compound & symmetry & system & theory & remark & total magnetic moment per atom [μ_B/atom] \\
\hline
Co2Pt & Cmcm & 90° spiral magnetic order & LDA & - & 0.0 \\
Cr4AlN3 & P6_3/mmc & - & BLYP & - & 1.0 \\
MnIrPt6 & I4/mmm & - & LDA & - & 0.0 \\
Fe3Zn & Fm-3m & - & PBEsol+SOC & - & 1.7 \\
WCo2Al & Fm-3m & - & PBEsol+SOC & - & 0.4 \\
TiVPb2S8 & P-3m1 & - & PBEsol+SOC & - & 0.1 \\
TiPd6Ge6 & P6/mmm & - & PBEsol+SOC & - & 0.1 \\
Ni3Co3Ga2 & Pmmm & - & r2SCAN & - & 0.7 \\
CsScMnI6 & P312 & - & r2SCAN & - & 0.6 \\
MnAuLi & I4mm & spin-parallel state & PBEsol & - & 1.3 \\
Fe3Au8 & C2/m & FM & r2SCAN & - & 0.9 \\
Cu2MnGa & Fm-3m & spins parallel & LDA & doubtful & 0.8 \\
Mn3FeHg2Al2 & Fmmm & using the Mn3FeZn2Al2 cell parameters & optPBE-vdW & - & 1.2 \\
UFe6Ge6 & P6/mmm & - & rVV10 & - & 0.9 \\
SrCu3Ge4O12 & Im-3 & - & revTPSS & - & 0.1 \\
V2Co4PtGeSi4 & I4mm & at p = 2.5 GPa & SOGGA & - & 0.2 \\
NpCuNO & P4/nmm & - & PBEsol & - & 0.8 \\
CrSn2 & P6_222 & - & AM05 & - & 1.2 \\
La2DyAg & I4/mmm & - & r2SCAN & - & 1.2 \\
SmFe2C2 & I4/mmm & - & AM05+U & - & 1.0 \\
Al4MnPd5 & P4/mmm & - & PBEsol+SOC & not the ground state & 0.4 \\
NaCl-type NpS & - & +0.8% isotropic strain within the (001) plane & r2SCAN & - & 2.1 \\
TiOsFeAl & F-43m & +3.6% biaxial strain in the (001) plane & WC & - & 0.2 \\
ScBiFe2O6 & R3 & FM & r2SCAN & - & 1.0 \\